Relaxed structures from a DFT study of interstitial O near the interface of orthorhombic HfO2(100) on amorphous SiO2

They can include metastable forms and reference structures, such as a clean host or a free molecule. Learned potentials proposed many of the starting structures, and made any amorphous part.

A periodic cell (Hf50O175Si37, charge -2), relaxed in r2SCAN:
262
Lattice="11.2608 0 0 0.0512 11.2991 0 0 0 25.829" pbc="T T T"
O 9.639 7.993 0.02
O 11.16 10.228 0.031
O 6.7 1.082 0.112
O 2.874 6.023 0.186
O 4.928 7.64 0.235
O 9.269 1.899 0.265
O 0.336 6.779 0.339
O 7.229 8.855 0.276
O 4.87 4.166 0.39
O 2.443 10.929 0.392
Hf 9.065 4.125 0.944
Hf 2.394 1.85 0.958
Hf 1.088 4.969 0.974
Hf 3.543 9.319 1.133
Hf 11.246 8.592 1.208
Hf 5.868 2.804 1.333
Hf 4.617 5.87 1.32
Hf 6.802 10.709 1.258
Hf 10.414 0.623 1.437
Hf 8.192 7.394 1.42
O 8.75 10.71 1.734
O 4.221 1.608 1.773
O 10.856 3.683 1.821
O 6.557 6.198 1.868
O 1.846 8.429 1.895
O 0.945 1.094 2.439
O 7.658 3.329 2.391
O 2.004 3.402 2.413
O 5.319 10.052 2.4
O 8.857 5.595 2.562
O 9.889 7.909 2.568
O 6.458 1.024 2.694
O 3.186 5.571 2.661
O 4.141 7.882 2.66
O 10.983 10.204 2.672
O 0.706 6.104 2.943
O 5.274 4.026 2.993
O 7.478 8.627 3.002
O 3.017 10.672 3.005
O 9.751 1.627 3.095
Hf 4.602 0.522 3.614
Hf 0.25 2.849 3.612
Hf 7.03 5.111 3.647
Hf 2.408 7.304 3.637
Hf 9.237 9.663 3.735
Hf 7.907 1.816 4.012
Hf 3.406 4.067 4.02
Hf 10.257 6.286 4.032
Hf 5.631 8.559 3.984
Hf 1.259 10.838 3.984
O 3.463 1.969 4.426
O 10.274 4.22 4.493
O 5.783 6.493 4.465
O 1.232 8.751 4.498
O 8.045 11.058 4.506
O 0.489 1.29 4.993
O 7.246 3.562 5.028
O 5.025 10.318 5.011
O 2.719 5.811 5.113
O 9.511 8.085 5.063
O 1.646 3.548 5.181
O 8.421 5.813 5.197
O 3.912 8.05 5.25
O 10.671 10.338 5.246
O 6.122 1.297 5.257
O 9.102 2.02 5.731
O 4.632 4.25 5.701
O 0.155 6.515 5.723
O 6.901 8.784 5.687
O 2.441 11.044 5.702
Hf 2.267 1.808 6.268
Hf 9.049 4.078 6.292
Hf 4.533 6.328 6.291
Hf 0.054 8.612 6.293
Hf 6.8 10.861 6.282
Hf 10.298 0.63 6.61
Hf 5.811 2.865 6.646
Hf 8.081 7.41 6.625
Hf 3.601 9.642 6.632
Hf 1.341 5.117 6.662
O 4.09 1.717 7.138
O 10.878 3.955 7.129
O 6.383 6.206 7.097
O 1.889 8.497 7.128
O 8.63 10.748 7.128
O 0.812 1.138 7.553
O 5.373 10.18 7.625
O 7.592 3.416 7.679
O 3.126 5.639 7.675
O 9.868 7.926 7.655
O 8.737 5.662 7.822
O 10.992 10.186 7.823
O 6.458 1.142 7.87
O 1.98 3.373 7.856
O 4.226 7.928 7.851
O 0.745 6.216 8.346
O 7.49 8.5 8.343
O 9.713 1.703 8.365
O 5.222 3.934 8.387
O 3.029 10.771 8.359
Hf 4.689 0.649 8.937
Hf 0.181 2.862 8.921
Hf 6.907 5.187 8.902
Hf 2.467 7.388 8.911
Hf 9.197 9.727 8.907
Hf 10.167 6.389 9.225
Hf 1.195 10.814 9.215
Hf 7.878 1.872 9.298
Hf 3.393 4.028 9.337
Hf 5.657 8.636 9.275
O 5.634 6.538 9.665
O 1.167 8.723 9.664
O 10.224 4.308 9.788
O 8.033 11.134 9.812
O 3.5 1.981 9.911
O 0.694 1.274 10.061
O 2.717 5.805 10.24
O 9.536 8.15 10.249
O 5.074 10.402 10.201
O 7.242 3.68 10.362
O 8.354 5.945 10.389
O 10.618 10.419 10.403
O 6.09 1.436 10.53
O 1.532 3.57 10.481
O 3.831 8.157 10.541
O 9.076 2.118 10.974
O 4.604 4.267 11.048
O 11.262 6.497 11.034
O 6.853 8.813 10.962
O 2.25 10.83 11.123
Hf 4.413 6.372 11.448
Hf 0.089 8.66 11.442
Hf 8.98 4.211 11.453
Hf 2.162 1.678 11.554
Hf 6.643 10.868 11.563
Hf 1.183 5.117 11.936
Hf 8.189 7.533 11.862
Hf 9.832 0.44 11.96
Hf 5.894 3.013 12.075
O 6.345 6.291 12.153
O 1.769 8.28 12.332
Hf 3.295 9.516 12.297
O 8.367 10.639 12.434
O 10.747 3.867 12.52
O 0.451 1.425 12.592
O 2.931 5.884 12.791
O 3.569 0.999 12.884
O 2.191 3.343 12.938
O 8.767 5.763 12.95
O 9.892 8.096 12.911
O 6.177 1.193 13.04
O 10.972 10.252 12.993
O 5.178 10.305 13.054
O 7.469 3.77 13.161
O 4.603 7.672 13.197
O 9.489 1.714 13.54
Si 10.864 2.519 13.455
O 4.71 3.411 13.63
Si 6.075 7.134 13.579
O 7.279 8.164 13.586
Si 4.86 0.49 13.72
O 0.762 5.792 13.829
Si 10.326 9.196 14.039
Si 7.822 5.094 14.107
Si 3.206 3.485 14.214
O 2.73 9.843 14.216
Si 2.257 6.086 14.32
O 6.482 5.913 14.621
O 0.218 2.788 14.908
O 0.321 8.677 14.901
O 2.95 4.84 15.082
O 9.183 9.558 15.13
O 2.538 7.389 15.219
Si 1.907 8.885 15.2
O 4.849 0.682 15.352
O 2.925 2.336 15.354
O 8.735 4.952 15.447
O 0.485 0.313 16.001
Si 11.25 1.839 16.18
Si 4.146 1.851 16.27
O 9.659 1.723 16.517
O 5.107 3.158 16.509
O 9.543 7.325 16.461
Si 9.226 8.915 16.619
Si 9.435 5.731 16.691
O 1.834 9.484 16.738
O 10.828 4.978 17.054
Si 0.611 10.459 17.148
O 7.551 3.08 17.297
O 0.707 2.629 17.405
O 7.794 9.114 17.413
O 10.443 9.681 17.399
Si 6.082 3.56 17.722
O 3.698 1.422 17.795
Si 8.786 2.184 17.779
Si 11.128 3.797 18.136
O 8.648 5.549 18.085
O 6.116 5.131 18.162
O 8.18 0.896 18.543
O 0.913 11.284 18.518
O 9.773 3.08 18.718
Si 7.09 8.894 18.875
O 5.61 2.704 19.017
Si 7.366 5.793 18.991
O 5.474 9.035 19.159
Si 4.258 1.852 19.269
O 7.332 7.366 19.299
O 0.716 4.345 19.369
O 1.331 6.913 19.707
Si 8.45 0.101 19.914
O 7.79 9.953 19.881
Si 0.349 10.934 19.982
O 4.656 0.524 20.083
O 0.549 9.354 20.116
O 10.062 11.243 20.148
O 3.327 2.69 20.332
O 7.518 5.073 20.427
Si 1.205 5.451 20.393
O 3.103 8.773 20.423
Si 1.581 8.245 20.595
Si 4.715 8.799 20.592
O 2.67 5.116 20.955
O 1.037 0.482 21.123
O 7.924 0.987 21.138
O 5.122 4.366 21.169
O 5.191 7.441 21.339
Si 3.613 3.905 21.404
Si 4.694 0.197 21.672
Si 6.611 4.645 21.688
O 0.205 5.539 21.668
O 5.133 9.938 21.672
O 1.126 7.94 22.125
O 7.254 3.304 22.291
O 3.285 0.416 22.371
Si 7.239 1.704 22.378
O 5.735 1.131 22.48
Si 1.718 0.68 22.555
O 6.503 5.794 22.828
Si 0.474 6.627 22.845
Si 5.455 7.031 22.889
O 3.438 3.653 23.003
O 1.432 2.164 23.134
O 4.077 6.685 23.638
O 8.084 1.383 23.728
O 10.365 6.791 23.675
O 6.153 8.235 23.74
O 1.237 10.902 23.651
O 1.621 6.191 23.875
Si 2.553 2.865 24.123
Si 2.825 6.961 24.672
O 3.337 1.742 24.955
O 2.648 8.49 25.15
Si 7.903 1.919 25.226
Si 5.85 8.683 25.25
Si 1.144 11.075 25.242
Si 10.144 6.447 25.265
O 1.894 3.593 25.471
O 10.637 4.798 25.498
O 7.42 3.423 25.573
O 5.178 10.109 25.623
O 0.585 1.247 25.745
O 8.594 5.901 25.794

A periodic cell (Hf50O175Si37), relaxed in r2SCAN:
262
Lattice="11.2608 0 0 0.0512 11.2991 0 0 0 25.829" pbc="T T T"
O 11.154 10.244 0.018
O 6.698 1.089 0.119
O 2.854 6.031 0.198
O 4.92 7.655 0.215
O 9.268 1.915 0.286
O 0.317 6.771 0.33
O 7.225 8.854 0.255
O 4.855 4.159 0.405
O 2.443 10.934 0.386
Hf 2.403 1.859 0.936
Hf 9.067 4.124 0.934
Hf 1.073 4.962 0.941
Hf 3.541 9.312 1.089
Hf 11.251 8.596 1.171
Hf 6.806 10.703 1.235
Hf 5.876 2.804 1.332
Hf 4.619 5.885 1.288
Hf 10.425 0.629 1.422
Hf 8.196 7.398 1.394
O 8.757 10.714 1.726
O 4.225 1.606 1.764
O 10.858 3.688 1.825
O 6.557 6.198 1.861
O 1.846 8.43 1.886
O 0.954 1.105 2.438
O 7.673 3.33 2.397
O 2.018 3.415 2.415
O 5.323 10.063 2.381
O 9.899 7.913 2.539
O 8.864 5.598 2.557
O 4.151 7.895 2.633
O 6.468 1.028 2.695
O 3.242 5.581 2.679
O 10.999 10.205 2.653
O 0.73 6.102 2.938
O 5.299 3.993 3.02
O 7.486 8.637 2.982
O 3.024 10.676 3.004
O 9.769 1.625 3.105
Hf 4.602 0.526 3.582
Hf 0.269 2.854 3.596
Hf 7.039 5.107 3.625
Hf 2.42 7.307 3.603
Hf 9.245 9.673 3.692
Hf 5.638 8.569 3.942
Hf 7.92 1.821 3.993
Hf 3.425 4.067 4.009
Hf 10.274 6.289 3.998
Hf 1.265 10.848 3.957
O 3.473 1.966 4.432
O 10.299 4.224 4.5
O 5.806 6.505 4.46
O 1.245 8.757 4.483
O 8.057 11.064 4.492
O 0.506 1.3 5.004
O 7.272 3.569 5.035
O 9.531 8.088 5.027
O 5.044 10.328 4.992
O 2.733 5.818 5.114
O 1.67 3.549 5.202
O 8.439 5.815 5.181
O 3.926 8.059 5.217
O 10.675 10.353 5.222
O 6.143 1.31 5.27
O 9.118 2.027 5.741
O 4.652 4.257 5.708
O 0.165 6.512 5.718
O 6.915 8.799 5.666
O 2.45 11.054 5.697
Hf 2.297 1.806 6.25
Hf 4.562 6.335 6.247
Hf 0.074 8.614 6.239
Hf 6.826 10.871 6.243
Hf 9.074 4.082 6.263
Hf 10.328 0.642 6.577
Hf 5.846 2.881 6.631
Hf 1.363 5.125 6.642
Hf 8.088 7.41 6.561
Hf 3.639 9.653 6.574
O 4.113 1.747 7.146
O 6.404 6.198 7.084
O 1.921 8.511 7.098
O 8.65 10.784 7.106
O 10.898 3.96 7.15
O 0.838 1.146 7.576
O 9.87 7.935 7.602
O 5.398 10.213 7.607
O 7.621 3.433 7.689
O 3.159 5.647 7.675
O 8.753 5.669 7.801
O 4.278 7.948 7.806
O 11.009 10.184 7.772
O 6.497 1.175 7.9
O 1.987 3.39 7.902
O 0.778 6.246 8.342
O 7.505 8.516 8.303
O 3.067 10.79 8.324
O 9.747 1.732 8.401
O 5.251 3.938 8.408
Hf 2.522 7.412 8.835
Hf 9.181 9.727 8.832
Hf 4.725 0.66 8.904
Hf 0.188 2.882 8.921
Hf 6.933 5.201 8.879
Hf 10.17 6.405 9.138
Hf 1.224 10.813 9.105
Hf 5.689 8.684 9.237
Hf 7.907 1.918 9.304
Hf 3.424 4.042 9.316
O 5.679 6.573 9.648
O 1.223 8.757 9.602
O 10.276 4.336 9.792
O 8.113 11.201 9.803
O 3.509 1.975 9.922
O 0.62 1.223 10.099
O 2.733 5.838 10.233
O 9.581 8.145 10.18
O 5.141 10.445 10.184
O 10.616 10.366 10.298
O 7.302 3.713 10.389
O 8.387 5.972 10.369
O 3.89 8.183 10.473
O 6.136 1.49 10.565
O 1.603 3.556 10.595
O 6.956 8.912 10.913
O 4.646 4.301 11.031
O 11.236 6.538 11.013
O 2.352 10.841 11.03
O 9.155 2.197 11.113
Hf 0.168 8.616 11.35
Hf 4.471 6.403 11.4
Hf 2.193 1.571 11.47
Hf 9.04 4.291 11.465
Hf 6.704 10.953 11.573
Hf 10.052 0.457 11.689
Hf 1.275 5.294 11.83
Hf 8.228 7.593 11.787
Hf 5.93 3.078 12.076
O 6.391 6.365 12.12
O 1.866 8.154 12.204
Hf 3.358 9.474 12.25
O 8.458 11.005 12.403
O 10.831 4.051 12.518
O 0.352 1.608 12.571
O 0.373 10.442 12.599
O 3.062 5.807 12.813
O 9.873 8.468 12.796
O 3.504 1.085 12.917
O 8.819 5.884 12.965
O 5.165 10.392 13.006
O 6.133 1.286 13.075
O 4.634 7.758 13.116
O 1.951 3.368 13.24
O 7.521 3.852 13.178
Si 0.343 2.961 13.415
Si 6.117 7.243 13.526
O 7.302 8.292 13.494
O 4.611 3.46 13.585
O 10.653 10.833 13.632
Si 4.816 0.55 13.718
O 0.844 5.872 13.76
Si 7.857 5.2 14.111
Si 10.219 9.296 14.147
O 2.725 9.856 14.121
Si 2.329 6.133 14.296
Si 3.22 3.547 14.361
O 6.512 6.04 14.585
O 0.317 8.72 14.765
O 11.091 2.717 14.881
Si 1.899 8.928 15.131
O 2.949 4.916 15.17
O 2.574 7.456 15.158
O 9.077 9.487 15.249
O 4.787 0.701 15.35
O 2.878 2.373 15.434
O 8.72 5.014 15.465
O 0.454 0.305 16.017
Si 11.083 1.769 16.188
Si 4.115 1.84 16.325
O 9.515 1.57 16.548
O 5.05 3.172 16.52
O 9.593 7.316 16.548
Si 9.22 8.88 16.75
O 1.833 9.495 16.665
Si 9.417 5.727 16.753
O 10.792 4.941 17.076
Si 0.636 10.455 17.166
O 7.495 3.083 17.263
O 0.59 2.588 17.351
O 10.478 9.668 17.421
O 7.807 9.074 17.542
Si 6.04 3.582 17.732
O 3.692 1.382 17.831
Si 8.667 2.133 17.801
O 8.617 5.542 18.13
Si 11.053 3.745 18.15
O 6.092 5.147 18.178
O 0.996 11.234 18.537
O 8 0.895 18.59
O 9.693 3.023 18.7
O 5.583 2.718 19.019
Si 7.337 5.773 19.05
Si 7.066 8.863 18.989
O 5.445 9.001 19.195
Si 4.262 1.833 19.302
O 0.655 4.259 19.383
O 7.317 7.335 19.412
O 1.204 6.862 19.681
Si 8.404 0.097 19.934
O 7.746 9.946 19.984
Si 0.322 10.912 19.97
O 10.036 11.263 19.966
O 4.712 0.521 20.108
O 0.472 9.329 20.136
O 3.3 2.662 20.335
O 3.029 8.693 20.349
Si 1.145 5.399 20.38
O 7.495 4.995 20.45
Si 1.502 8.192 20.565
Si 4.628 8.742 20.594
O 2.635 5.102 20.896
O 0.952 0.465 21.139
O 7.996 0.991 21.192
O 5.084 4.359 21.16
O 5.12 7.392 21.34
Si 3.574 3.901 21.384
Si 4.672 0.16 21.691
Si 6.568 4.602 21.711
O 0.183 5.467 21.684
O 4.986 9.878 21.695
O 1.101 7.882 22.106
O 3.255 0.484 22.329
O 7.164 3.254 22.34
Si 7.236 1.656 22.416
Si 1.683 0.689 22.542
O 5.769 0.998 22.527
O 6.47 5.766 22.835
Si 0.451 6.579 22.836
Si 5.425 7.005 22.886
O 3.391 3.667 22.985
O 1.385 2.166 23.134
O 1.249 10.897 23.646
O 4.055 6.668 23.658
O 10.34 6.766 23.659
O 6.139 8.218 23.715
O 8.108 1.369 23.756
O 1.593 6.167 23.887
Si 2.522 2.865 24.101
Si 2.795 6.951 24.667
O 3.318 1.748 24.933
O 2.617 8.484 25.144
Si 7.906 1.922 25.237
Si 10.129 6.442 25.247
Si 5.849 8.687 25.217
Si 1.146 11.082 25.23
O 1.884 3.594 25.462
O 10.625 4.788 25.488
O 7.414 3.426 25.584
O 5.18 10.114 25.597
O 0.587 1.253 25.744
O 8.585 5.899 25.79
O 9.634 7.995 25.824

A periodic cell (Hf50O175Si37), relaxed in r2SCAN:
262
Lattice="11.2608 0 0 0.0512 11.2991 0 0 0 25.829" pbc="T T T"
O 11.155 10.237 0.021
O 6.699 1.082 0.129
O 2.86 6.023 0.178
O 4.926 7.65 0.216
O 9.267 1.905 0.291
O 0.325 6.764 0.327
O 7.23 8.848 0.264
O 4.853 4.146 0.417
O 2.441 10.925 0.384
Hf 2.405 1.848 0.936
Hf 9.069 4.116 0.936
Hf 1.079 4.954 0.937
Hf 3.541 9.303 1.084
Hf 11.251 8.587 1.172
Hf 6.806 10.696 1.242
Hf 5.878 2.793 1.341
Hf 4.617 5.881 1.282
Hf 10.426 0.619 1.426
Hf 8.197 7.386 1.395
O 8.758 10.705 1.735
O 4.225 1.594 1.773
O 10.86 3.682 1.83
O 6.555 6.184 1.864
O 1.848 8.42 1.886
O 0.952 1.096 2.448
O 7.676 3.321 2.406
O 2.018 3.405 2.417
O 5.323 10.056 2.39
O 9.899 7.904 2.542
O 8.863 5.588 2.561
O 4.152 7.885 2.635
O 6.469 1.019 2.705
O 3.239 5.571 2.673
O 11.001 10.195 2.658
O 0.729 6.096 2.943
O 5.3 3.975 3.035
O 7.485 8.623 2.988
O 3.021 10.668 3.016
O 9.771 1.615 3.114
Hf 4.601 0.517 3.589
Hf 0.268 2.845 3.599
Hf 7.037 5.096 3.628
Hf 2.419 7.298 3.603
Hf 9.244 9.662 3.695
Hf 5.636 8.558 3.947
Hf 7.922 1.809 4.001
Hf 3.424 4.057 4.009
Hf 10.271 6.278 4.001
Hf 1.263 10.839 3.966
O 3.464 1.954 4.44
O 10.295 4.212 4.508
O 5.802 6.492 4.467
O 1.244 8.748 4.489
O 8.054 11.05 4.501
O 0.504 1.293 5.025
O 7.273 3.558 5.047
O 9.53 8.078 5.032
O 5.04 10.316 5.001
O 2.731 5.807 5.115
O 1.665 3.542 5.203
O 8.435 5.804 5.186
O 3.924 8.046 5.223
O 10.669 10.347 5.228
O 6.141 1.298 5.277
O 4.647 4.243 5.716
O 0.157 6.5 5.726
O 6.912 8.786 5.674
O 2.439 11.041 5.715
O 9.115 2.01 5.76
Hf 0.069 8.604 6.244
Hf 6.824 10.857 6.247
Hf 2.288 1.8 6.254
Hf 9.07 4.071 6.271
Hf 4.558 6.321 6.255
Hf 10.33 0.627 6.593
Hf 5.851 2.872 6.634
Hf 1.358 5.118 6.645
Hf 8.086 7.395 6.568
Hf 3.631 9.633 6.581
O 4.114 1.725 7.138
O 6.402 6.182 7.095
O 1.912 8.489 7.106
O 8.648 10.771 7.12
O 10.893 3.935 7.16
O 0.839 1.139 7.617
O 9.863 7.93 7.615
O 5.393 10.196 7.616
O 7.626 3.414 7.707
O 3.151 5.634 7.678
O 8.754 5.656 7.807
O 4.266 7.93 7.816
O 11.02 10.171 7.771
O 6.499 1.16 7.903
O 1.985 3.381 7.893
O 7.497 8.496 8.311
O 3.062 10.758 8.343
O 9.741 1.697 8.441
O 5.252 3.922 8.41
O 0.763 6.227 8.354
Hf 9.18 9.708 8.838
Hf 4.714 0.646 8.878
Hf 0.188 2.879 8.926
Hf 6.94 5.181 8.89
Hf 2.498 7.411 8.854
Hf 1.218 10.802 9.131
Hf 10.157 6.397 9.165
Hf 5.683 8.645 9.242
Hf 7.9 1.889 9.326
Hf 3.421 4.044 9.299
O 1.225 8.763 9.637
O 5.672 6.544 9.657
O 10.256 4.3 9.802
O 8.053 11.151 9.829
O 3.485 1.958 9.866
O 0.574 1.226 10.18
O 2.721 5.823 10.23
O 9.553 8.144 10.19
O 5.117 10.427 10.196
O 10.637 10.372 10.265
O 7.285 3.68 10.407
O 8.377 5.943 10.38
O 3.882 8.155 10.481
O 6.085 1.461 10.557
O 1.606 3.54 10.578
O 6.923 8.896 10.926
O 4.616 4.26 11.042
O 11.202 6.519 11.024
O 2.342 10.877 11.089
O 9.105 2.141 11.171
Hf 4.454 6.376 11.413
Hf 0.103 8.644 11.41
Hf 2.267 1.603 11.477
Hf 9.024 4.259 11.491
Hf 6.622 10.926 11.513
Hf 10.261 0.514 11.652
Hf 1.247 5.281 11.816
Hf 8.216 7.57 11.829
Hf 5.915 3.057 12.101
O 6.361 6.331 12.145
O 1.828 8.155 12.223
O 8.598 10.806 12.239
Hf 3.326 9.437 12.255
O 10.854 3.953 12.474
O 0.49 1.514 12.702
O 11.25 10.256 12.719
O 3.015 5.828 12.804
O 9.789 8.384 12.838
O 3.659 1.219 12.856
O 8.804 5.832 12.967
O 5.147 10.399 12.989
O 6.248 1.228 13.073
O 4.604 7.738 13.133
O 1.993 3.39 13.232
O 7.503 3.824 13.193
Si 0.399 2.943 13.436
Si 6.086 7.218 13.547
O 7.248 8.288 13.501
O 9.214 11.23 13.497
O 4.665 3.532 13.633
Si 4.883 0.563 13.716
O 0.791 5.837 13.741
Si 10.213 9.586 13.932
Si 7.844 5.172 14.131
O 2.705 9.927 14.084
Si 2.261 6.172 14.281
Si 3.249 3.611 14.372
O 6.507 6.022 14.606
O 0.239 8.969 14.776
O 11.105 2.779 14.891
O 2.448 7.524 15.102
Si 1.823 9.027 15.09
O 2.931 4.981 15.164
O 9.125 9.53 15.179
O 4.811 0.737 15.337
O 2.904 2.417 15.423
O 8.72 4.984 15.471
O 0.368 0.323 15.937
Si 11.063 1.806 16.18
Si 4.131 1.872 16.322
O 9.497 1.642 16.539
O 5.063 3.203 16.529
O 9.604 7.311 16.488
Si 9.243 8.888 16.641
O 1.843 9.579 16.636
Si 9.43 5.737 16.735
O 10.807 4.952 17.07
Si 0.589 10.48 17.112
O 0.598 2.594 17.344
O 7.496 3.114 17.302
O 10.463 9.668 17.405
O 7.822 9.055 17.468
O 3.697 1.406 17.821
Si 8.678 2.173 17.821
Si 6.04 3.611 17.752
Si 11.076 3.762 18.146
O 8.63 5.552 18.114
O 6.093 5.175 18.191
O 0.88 0.003 18.471
O 8.039 0.919 18.601
O 9.718 3.05 18.717
Si 7.1 8.866 18.922
O 5.573 2.738 19.03
Si 7.359 5.793 19.043
O 5.475 8.995 19.16
Si 4.255 1.846 19.302
O 0.698 4.272 19.368
O 7.354 7.352 19.398
O 1.253 6.87 19.668
Si 8.426 0.093 19.931
O 7.769 9.947 19.927
Si 0.343 10.931 19.929
O 10.054 11.254 20.023
O 4.697 0.526 20.098
O 0.546 9.351 20.059
O 3.301 2.669 20.347
O 7.509 5.011 20.445
Si 1.172 5.412 20.371
O 3.076 8.693 20.363
Si 1.54 8.208 20.542
Si 4.681 8.745 20.571
O 2.65 5.111 20.919
O 1.005 0.462 21.102
O 7.986 0.963 21.197
O 5.099 4.357 21.174
O 5.167 7.397 21.33
Si 3.587 3.905 21.396
Si 4.688 0.158 21.68
Si 6.589 4.607 21.706
O 0.19 5.492 21.661
O 5.053 9.885 21.667
O 1.083 7.915 22.076
O 3.272 0.437 22.346
O 7.198 3.259 22.325
Si 7.24 1.659 22.409
Si 1.7 0.671 22.526
O 5.759 1.029 22.516
O 6.49 5.765 22.839
Si 0.452 6.605 22.813
Si 5.448 7.008 22.878
O 3.404 3.666 22.997
O 1.408 2.149 23.124
O 4.071 6.678 23.644
O 1.238 10.895 23.639
O 10.348 6.766 23.655
O 6.155 8.219 23.719
O 8.1 1.367 23.758
O 1.601 6.194 23.859
Si 2.532 2.853 24.1
Si 2.807 6.952 24.65
O 3.326 1.741 24.942
O 2.631 8.483 25.144
Si 7.904 1.916 25.24
Si 10.135 6.435 25.242
Si 5.857 8.683 25.219
Si 1.144 11.076 25.224
O 1.884 3.583 25.459
O 10.63 4.78 25.488
O 7.413 3.419 25.593
O 5.186 10.108 25.604
O 0.588 1.246 25.749
O 8.591 5.89 25.79
O 9.637 7.986 25.826
